Relaxed structures from a DFT study of Sb on As's site at the perfect screw dislocation in GaAs (F-43m)

They can include metastable forms and reference structures, such as a clean host or a free molecule. Learned potentials proposed many of the starting structures, and made any amorphous part.

The defect in the dipole's cell (As287Ga288Sb), relaxed in r2SCAN:
576
Lattice="21.2493 -19.6576 2.0034 20.655 19.6576 -2.0062 0 0 16.0337" pbc="T T T"
Ga 30.106 10.232 -0.977
As 27.775 9.466 -0.758
Ga 13.839 6.886 -0.673
As 13.844 9.339 -0.741
As 25.461 6.184 -0.563
Ga 16.156 10.177 -0.593
Ga 23.123 10.262 -0.568
As 16.154 12.632 -0.557
Ga 25.429 13.561 -0.595
As 18.51 6.124 -0.502
Ga 20.82 6.965 -0.486
As 20.81 9.421 -0.528
As 23.114 12.719 -0.507
Ga 18.463 13.476 -0.472
Ga 18.537 3.671 -0.358
As 18.44 15.93 -0.325
Ga 20.74 16.785 -0.297
Ga 40.733 0.403 0.023
As 20.664 19.234 -0.033
Ga 5.79 0.483 0.11
As 25.685 -3.674 0.392
Ga 14.122 -2.955 0.381
Ga 30.003 0.41 0.386
As 5.69 2.923 0.384
Ga 36.01 3.608 0.432
Ga 27.995 -2.834 0.479
As 33.71 2.742 0.588
Ga 8.005 3.695 0.621
As 11.853 -3.883 0.691
As 8.01 6.161 0.735
As 30.403 -6.95 0.845
Ga 11.811 -6.298 0.77
Ga 31.289 6.951 0.899
As 10.336 9.398 0.988
As 31.292 9.411 0.976
As 9.46 -6.97 1.115
Ga 10.33 6.938 1.066
Ga 32.713 -6.158 1.209
As 28.932 6.275 1.233
Ga 12.667 10.168 1.216
As 32.701 -3.675 1.307
As 12.726 2.783 1.332
Ga 26.614 10.283 1.29
Ga 28.898 3.86 1.369
As 15.017 6.089 1.378
As 17.324 9.378 1.428
As 24.295 9.456 1.42
As 26.615 12.744 1.36
Ga 14.982 13.447 1.433
Ga 7.041 -2.767 1.525
Ga 15.03 3.632 1.523
As 21.989 6.156 1.527
Ga 17.331 6.922 1.478
Ga 24.3 7 1.451
Ga 19.636 10.218 1.477
As 19.625 12.673 1.527
Ga 21.934 13.516 1.522
As 4.739 -3.638 1.583
Ga 35.032 -2.929 1.589
As 26.633 2.905 1.594
As 10.712 -0.569 1.659
As 19.707 2.851 1.683
Ga 22.008 3.7 1.667
As 21.9 15.968 1.679
As 34.893 -0.483 1.909
Ga 12.945 0.368 1.919
Ga 26.603 0.432 1.91
As 17.502 -0.453 2.026
As 24.335 -0.399 1.99
Ga 2.286 0.44 2.001
Ga 19.795 0.404 1.973
Ga 37.22 0.374 2.006
As 6.958 -0.332 2.094
As 20.013 -16.805 2.288
Ga 22.315 -15.951 2.305
As 22.193 -3.693 2.292
Ga 17.57 -2.904 2.276
Ga 24.494 -2.84 2.33
As 22.286 -13.498 2.443
As 19.921 -6.988 2.443
Ga 22.23 -6.146 2.448
As 15.269 -3.752 2.403
As 37.188 2.814 2.389
Ga 4.537 3.731 2.406
Ga 17.63 -12.742 2.488
Ga 24.597 -12.662 2.518
As 17.622 -10.284 2.54
As 24.593 -10.205 2.549
Ga 19.935 -9.444 2.492
Ga 15.28 -6.205 2.538
As 15.316 -13.583 2.583
As 26.909 -6.908 2.611
As 29.262 -3.632 2.62
Ga 10.612 -2.914 2.611
Ga 26.907 -9.363 2.683
As 9.177 3.012 2.722
Ga 32.476 3.636 2.724
Ga 12.967 -9.475 2.755
As 12.969 -7.026 2.771
Ga 29.241 -6.101 2.791
As 32.477 6.1 2.829
Ga 30.013 0.589 2.959
Ga 30.111 10.249 3.034
Ga 9.077 0.607 3.067
As 11.523 6.106 3.139
As 33.922 -7.039 3.206
Ga 8.289 -6.1 3.184
Ga 11.524 3.639 3.232
As 30.127 3.001 3.269
Ga 13.841 6.915 3.34
Ga 27.772 7.031 3.284
As 13.833 9.376 3.272
As 27.778 9.481 3.274
As 8.314 -3.629 3.359
Ga 31.561 -2.92 3.368
Ga 16.152 10.189 3.415
Ga 23.12 10.255 3.441
Ga 25.425 13.551 3.405
As 18.502 6.112 3.506
As 25.462 6.191 3.451
Ga 20.813 6.958 3.52
As 20.807 9.414 3.479
As 16.145 12.645 3.451
As 23.112 12.71 3.498
Ga 18.456 13.484 3.538
As 36.223 -3.756 3.572
Ga 3.544 -2.832 3.646
As 16.216 2.809 3.586
Ga 25.466 3.734 3.576
Ga 38.523 -2.906 3.697
As 23.169 2.888 3.696
Ga 18.526 3.656 3.651
As 18.427 15.939 3.688
Ga 20.728 16.792 3.717
As 38.459 -0.455 3.947
As 27.894 -0.342 3.9
As 3.388 -0.393 3.988
As 20.956 -0.425 4.003
Ga 16.263 0.37 3.969
Ga 23.232 0.439 3.975
Ga 40.752 0.403 3.999
As 20.639 19.24 3.992
As 13.936 -0.484 4.07
Ga 5.655 0.44 4.074
Ga 33.899 0.368 4.058
As 23.484 -16.77 4.285
Ga 18.84 -15.997 4.327
As 18.735 -3.728 4.295
Ga 21.034 -2.874 4.267
As 31.67 -0.578 4.335
Ga 18.76 -6.181 4.441
As 25.687 -3.643 4.398
Ga 14.078 -2.927 4.389
As 5.712 2.908 4.394
Ga 35.988 3.633 4.447
As 18.805 -13.541 4.471
As 25.763 -13.474 4.529
Ga 21.116 -12.697 4.456
As 21.106 -10.24 4.498
Ga 23.42 -9.4 4.536
As 16.452 -7.023 4.527
As 23.41 -6.943 4.478
Ga 27.99 -2.778 4.459
Ga 14.148 -12.765 4.633
Ga 16.457 -9.477 4.561
Ga 25.724 -6.101 4.569
As 33.682 2.785 4.627
Ga 28.077 -12.655 4.701
As 14.145 -10.313 4.708
As 28.077 -10.203 4.71
As 11.744 -3.662 4.677
Ga 7.999 3.833 4.681
Ga 11.759 -6.146 4.771
As 7.989 6.254 4.759
Ga 30.403 -9.426 4.941
As 30.412 -6.971 4.859
Ga 31.278 6.937 4.899
As 10.34 9.411 4.998
As 31.286 9.398 4.979
As 9.451 -6.945 5.133
Ga 10.335 6.953 5.073
Ga 32.764 -6.303 5.205
As 28.958 6.16 5.234
As 32.806 -3.888 5.286
Ga 12.666 10.181 5.258
Ga 26.598 10.3 5.3
As 12.719 2.733 5.37
Ga 28.953 3.69 5.355
As 15.012 6.07 5.381
As 17.323 9.374 5.431
As 24.288 9.453 5.43
As 26.597 12.749 5.375
Ga 7.061 -2.81 5.499
Ga 15.026 3.606 5.538
As 21.981 6.158 5.535
Ga 17.326 6.915 5.485
Ga 24.291 6.996 5.46
Ga 19.637 10.217 5.482
As 19.63 12.674 5.53
Ga 14.982 13.445 5.455
Ga 21.941 13.521 5.526
As 4.746 -3.653 5.582
Ga 35.075 -2.957 5.593
As 26.634 2.924 5.591
Ga 9.041 0.554 5.673
As 19.701 2.85 5.69
Ga 22.001 3.705 5.675
As 21.912 15.976 5.679
As 35.142 -0.507 5.934
Ga 26.731 0.485 5.878
As 17.495 -0.462 5.973
As 6.833 -0.39 6.024
As 24.43 -0.381 5.996
Ga 2.279 0.44 6.047
Ga 19.776 0.401 5.951
Ga 37.384 0.377 6.016
Ga 12.851 0.328 6.133
As 20.017 -16.808 6.294
Ga 22.317 -15.958 6.309
As 22.207 -3.683 6.308
Ga 17.559 -2.91 6.271
Ga 24.51 -2.824 6.348
As 22.29 -13.503 6.449
As 15.26 -3.763 6.384
As 37.2 2.812 6.38
Ga 4.536 3.73 6.388
Ga 17.632 -12.734 6.499
Ga 24.6 -12.662 6.527
Ga 19.937 -9.438 6.503
As 19.927 -6.982 6.456
Ga 15.276 -6.216 6.533
Ga 22.238 -6.138 6.46
As 15.318 -13.568 6.605
As 17.624 -10.277 6.554
As 24.59 -10.208 6.556
As 26.9 -6.929 6.612
As 29.224 -3.656 6.599
Ga 12.96 -9.484 6.728
Ga 26.908 -9.387 6.685
As 12.958 -7.029 6.717
As 9.171 2.868 6.654
Ga 29.22 -6.113 6.788
Ga 10.61 -3.015 6.824
Ga 32.434 3.641 6.769
As 32.459 6.105 6.842
As 31.655 -0.6 6.918
Ga 30.104 10.234 7.039
As 10.696 -0.591 7.083
As 11.508 6.099 7.142
Ga 8.267 -6.106 7.206
Ga 31.564 -3.025 7.173
Ga 11.48 3.637 7.207
Ga 27.769 7.023 7.244
As 33.914 -7.024 7.275
As 30.126 2.862 7.324
Ga 13.84 6.885 7.343
As 13.845 9.338 7.274
As 27.772 9.47 7.257
As 8.271 -3.65 7.4
Ga 16.157 10.177 7.423
Ga 23.121 10.265 7.448
Ga 25.427 13.566 7.422
As 18.507 6.124 7.515
As 25.461 6.184 7.453
Ga 20.817 6.967 7.531
As 20.808 9.422 7.489
As 16.155 12.632 7.459
As 23.113 12.721 7.51
Ga 18.463 13.476 7.545
As 36.216 -3.76 7.608
Ga 3.561 -2.823 7.647
As 16.235 2.814 7.602
Ga 25.474 3.729 7.601
Ga 38.515 -2.908 7.72
As 23.168 2.889 7.696
Ga 18.531 3.671 7.658
As 18.441 15.929 7.692
Ga 20.74 16.785 7.72
Ga 33.808 0.325 7.859
Ga 23.222 0.439 7.949
As 38.453 -0.46 8.017
As 3.487 -0.38 8.001
As 20.929 -0.42 7.996
As 27.785 -0.389 7.975
Ga 16.426 0.379 7.973
Ga 40.734 0.403 8.039
As 20.665 19.234 7.983
As 14.186 -0.506 8.058
Ga 5.791 0.484 8.127
As 23.48 -16.767 8.297
Ga 18.843 -15.988 8.331
As 18.721 -3.721 8.3
Ga 21.022 -2.869 8.271
Ga 29.997 0.551 8.319
Ga 18.751 -6.177 8.448
As 25.699 -3.656 8.41
Ga 14.121 -2.956 8.398
As 5.691 2.923 8.401
Ga 35.986 3.61 8.437
As 18.811 -13.536 8.477
As 25.767 -13.472 8.54
Ga 21.121 -12.695 8.461
As 21.109 -10.241 8.505
Ga 23.422 -9.402 8.545
As 16.439 -7.015 8.537
As 23.411 -6.947 8.488
Ga 28.013 -2.811 8.498
Ga 14.131 -12.748 8.647
Ga 16.446 -9.472 8.571
Ga 25.726 -6.111 8.577
As 33.677 2.735 8.605
Ga 8.006 3.695 8.638
Ga 28.074 -12.632 8.745
As 14.124 -10.285 8.716
As 28.078 -10.182 8.735
As 11.852 -3.883 8.708
Ga 11.81 -6.298 8.786
As 8.011 6.16 8.752
As 30.405 -6.948 8.862
Ga 31.284 6.957 8.912
Ga 30.411 -9.413 8.953
As 10.337 9.398 9.004
As 31.29 9.414 8.992
As 9.459 -6.969 9.132
Ga 10.331 6.937 9.083
Ga 32.712 -6.15 9.223
As 28.938 6.258 9.225
Ga 12.669 10.166 9.229
As 32.698 -3.665 9.321
As 12.726 2.783 9.35
Ga 28.946 3.834 9.279
Ga 26.611 10.289 9.301
As 15.017 6.089 9.395
As 17.324 9.378 9.445
As 24.293 9.458 9.435
As 26.614 12.748 9.376
Ga 14.982 13.448 9.449
Ga 7.041 -2.766 9.542
Ga 15.028 3.632 9.54
As 21.986 6.158 9.541
Ga 17.33 6.922 9.495
Ga 24.297 7.003 9.463
Ga 19.636 10.218 9.494
As 19.625 12.673 9.544
Ga 21.934 13.517 9.539
As 4.738 -3.634 9.6
Ga 35.032 -2.928 9.603
As 26.656 2.911 9.593
As 10.712 -0.569 9.676
As 19.699 2.85 9.697
Ga 21.997 3.702 9.678
As 21.899 15.969 9.697
As 34.892 -0.483 9.924
Ga 12.945 0.368 9.936
Ga 26.605 0.444 9.922
As 17.501 -0.454 10.043
As 24.338 -0.395 10.005
Ga 2.286 0.44 10.018
Ga 19.793 0.404 9.991
Ga 37.22 0.374 10.02
As 6.958 -0.332 10.111
As 20.016 -16.805 10.301
Ga 22.317 -15.951 10.32
As 22.196 -3.691 10.308
Ga 17.569 -2.905 10.293
Ga 24.497 -2.836 10.348
As 15.268 -3.753 10.42
As 37.186 2.816 10.386
Ga 4.537 3.731 10.422
As 22.288 -13.497 10.459
Ga 17.628 -12.743 10.504
Ga 24.598 -12.661 10.534
Ga 19.934 -9.444 10.508
As 19.922 -6.988 10.459
Ga 22.232 -6.144 10.465
As 15.312 -13.583 10.6
As 17.62 -10.285 10.557
As 24.595 -10.203 10.565
As 26.912 -6.904 10.627
Ga 15.279 -6.206 10.554
As 29.269 -3.627 10.636
Ga 10.611 -2.914 10.627
Ga 26.908 -9.36 10.699
As 9.176 3.012 10.74
Ga 32.48 3.645 10.737
Ga 12.966 -9.477 10.771
As 12.968 -7.027 10.787
Ga 29.243 -6.098 10.808
As 32.479 6.107 10.841
Ga 30.028 0.601 10.927
Ga 30.111 10.251 11.05
Ga 9.076 0.607 11.084
As 33.923 -7.042 11.217
Ga 8.288 -6.099 11.201
As 30.126 3.014 11.222
Ga 11.524 3.639 11.249
As 11.523 6.106 11.156
Ga 27.773 7.03 11.278
As 13.832 9.376 11.288
As 27.778 9.48 11.277
As 8.314 -3.629 11.376
Ga 31.565 -2.909 11.387
Ga 13.841 6.915 11.356
Ga 16.152 10.189 11.432
Ga 25.426 13.551 11.423
As 18.502 6.113 11.523
As 25.462 6.193 11.46
Ga 20.813 6.958 11.537
As 20.807 9.414 11.496
Ga 23.12 10.255 11.457
As 16.144 12.645 11.468
As 23.112 12.71 11.515
As 36.223 -3.755 11.588
As 16.215 2.809 11.604
Ga 25.455 3.737 11.567
Ga 18.455 13.485 11.556
Ga 38.524 -2.906 11.713
Ga 3.544 -2.831 11.664
As 23.161 2.888 11.698
Ga 18.525 3.657 11.669
As 18.426 15.94 11.705
Ga 20.727 16.792 11.734
As 27.911 -0.333 11.902
As 38.459 -0.454 11.962
As 3.387 -0.392 12.006
As 20.959 -0.424 12.019
Ga 16.263 0.371 11.986
Ga 23.236 0.44 11.991
Ga 40.751 0.404 12.015
As 20.637 19.241 12.009
As 13.936 -0.483 12.087
Ga 5.655 0.44 12.091
Ga 33.899 0.359 12.077
As 23.484 -16.77 12.301
Ga 18.839 -15.996 12.335
As 18.736 -3.727 12.311
Ga 21.035 -2.872 12.283
As 25.692 -3.639 12.414
Ga 14.078 -2.927 12.405
As 31.66 -0.566 12.355
As 5.711 2.908 12.411
Ga 36.016 3.641 12.449
As 18.806 -13.54 12.485
As 25.763 -13.474 12.545
Ga 21.117 -12.696 12.472
As 21.107 -10.239 12.514
As 16.453 -7.021 12.544
As 23.411 -6.941 12.494
Ga 18.761 -6.18 12.457
Ga 27.996 -2.771 12.474
Ga 16.458 -9.475 12.578
Ga 23.421 -9.399 12.552
Ga 25.727 -6.099 12.586
As 33.722 2.789 12.613
Ga 14.15 -12.76 12.651
Ga 28.077 -12.655 12.718
As 14.146 -10.309 12.724
As 28.077 -10.204 12.725
As 11.744 -3.662 12.694
Ga 7.998 3.832 12.698
Ga 11.759 -6.146 12.787
As 7.989 6.254 12.776
As 30.412 -6.973 12.874
Ga 31.289 6.94 12.914
Ga 30.403 -9.427 12.956
As 10.339 9.411 13.015
As 31.289 9.402 12.995
As 9.451 -6.944 13.149
Ga 10.334 6.953 13.09
Ga 32.767 -6.311 13.215
Ga 28.892 3.74 13.25
As 28.954 6.192 13.235
As 32.813 -3.899 13.291
Ga 12.666 10.18 13.274
Ga 26.602 10.291 13.313
As 12.72 2.733 13.388
As 15.012 6.071 13.399
As 17.323 9.375 13.449
As 24.29 9.451 13.446
As 26.599 12.743 13.39
Ga 7.061 -2.81 13.516
Ga 17.327 6.916 13.503
Ga 24.294 6.995 13.474
Ga 19.637 10.217 13.5
As 19.629 12.674 13.547
Ga 14.981 13.444 13.472
Ga 21.941 13.52 13.543
As 4.746 -3.654 13.599
Ga 35.076 -2.959 13.61
As 26.605 2.929 13.581
Ga 15.027 3.607 13.556
As 21.983 6.158 13.55
Ga 9.041 0.554 13.69
As 19.705 2.851 13.705
Ga 22.006 3.705 13.687
As 21.912 15.976 13.696
Ga 26.748 0.488 13.884
As 17.497 -0.461 13.99
As 35.144 -0.507 13.953
As 6.833 -0.39 14.041
As 24.442 -0.378 14.011
Ga 19.778 0.401 13.967
Ga 37.385 0.378 14.031
Ga 2.278 0.44 14.064
Ga 12.851 0.328 14.15
As 20.013 -16.807 14.306
Ga 22.314 -15.959 14.323
As 22.208 -3.681 14.323
Ga 17.56 -2.908 14.287
As 15.262 -3.76 14.4
Ga 24.511 -2.823 14.363
As 37.206 2.813 14.394
Ga 4.533 3.729 14.405
As 22.289 -13.504 14.465
Ga 17.637 -12.729 14.515
Ga 24.599 -12.664 14.543
Ga 19.94 -9.435 14.519
As 19.929 -6.98 14.472
Ga 15.277 -6.213 14.549
Ga 22.24 -6.137 14.476
As 15.325 -13.561 14.62
As 17.627 -10.273 14.57
As 24.589 -10.21 14.572
As 26.899 -6.933 14.629
As 29.226 -3.66 14.616
Ga 12.962 -9.48 14.745
Ga 26.908 -9.389 14.701
As 12.96 -7.026 14.733
As 9.171 2.868 14.671
Ga 32.56 3.668 14.734
Ga 29.219 -6.116 14.803
Ga 10.61 -3.016 14.841
As 32.486 6.125 14.854
As 31.671 -0.639 14.954
As 10.696 -0.591 15.1
Ga 8.268 -6.107 15.223
Ga 31.578 -3.055 15.184
Ga 11.479 3.638 15.224
As 11.508 6.1 15.159
As 33.914 -7.026 15.291
Sb 30.136 2.825 15.323
Ga 27.769 7.018 15.269
As 8.272 -3.651 15.417
As 36.216 -3.76 15.626
As 16.239 2.815 15.62
Ga 25.477 3.731 15.616
Ga 38.514 -2.907 15.738
Ga 3.561 -2.824 15.664
As 23.171 2.889 15.712
Ga 33.815 0.33 15.879
As 38.452 -0.459 16.034
As 3.487 -0.381 16.018
As 20.933 -0.418 16.011
As 27.768 -0.421 15.998
Ga 16.427 0.38 15.99
Ga 23.228 0.439 15.964
As 14.187 -0.505 16.074
As 23.477 -16.767 16.314
Ga 18.846 -15.988 16.348
As 18.723 -3.718 16.317
Ga 21.024 -2.867 16.287
As 18.812 -13.536 16.494
Ga 21.121 -12.697 16.478
As 21.108 -10.243 16.522
As 23.405 -6.954 16.504
Ga 18.754 -6.172 16.465
As 25.765 -13.473 16.556
Ga 16.455 -9.463 16.588
Ga 23.419 -9.407 16.562
As 16.443 -7.008 16.553
Ga 25.719 -6.123 16.594
Ga 14.147 -12.726 16.664
As 14.135 -10.268 16.733
Ga 28.072 -12.633 16.762
As 28.077 -10.184 16.752
Ga 30.41 -9.414 16.969
